Simulation summary

Na3LiS6 (Cm, no. 8) | GGA-PBEsol (remark: doubtful) | mean electron mass 0.50 m_e
γ-MoC (P-6m2), (11-20) surface, 4.3 Å film | GGA-PBEsol | mean distance to the nearest neighbour 2.062 Å | distance between the film's outermost nuclei 2.668 Å | shortest distance between two atoms 2.023 Å
CsBaI3 (Pnma, no. 62), (0 1 0)-oriented surface, 10.5 Å thick layer | PBEsol+D3(BJ) (remark: doubtful: it includes the strain energy of another functional's geometry) | surface energy 0.31 J/m2
Mg4SeTe3 (P-4m2, no. 115), Se-site As, 1-in-4 replacement | GGA-PBEsol | net spin moment of the cell 1.001 μB | largest spin moment on one atom 0.287 μB
silver aluminum ditelluride (I-42d, no. 122), (1 1 0)-oriented surface, 11.0 Å thick layer | GGA-PBEsol | theoretical band gap 1.37 eV; vs experimental value: bulk AgAlTe2 (chalcopyrite, I-42d): band gap = 2.27 eV (direct)
Ge5STe4 (Cm, no. 8) | HSE06@PBE | theoretical widest gap near the Fermi level 0.883 eV | theoretical gap between filled and empty levels 0.883 eV
L12 Pd3Fe (Pm-3m), (111) surface, 4.5 Å film | GGA-PBE | surface energy 1.40 J/m2
CaZn2AsSb (P3m1), neutral Sb vacancy, 30-atom cell, from the pure elements | WC (remark: doubtful: it includes the strain energy of another functional's geometry) | defect formation energy 2.06 eV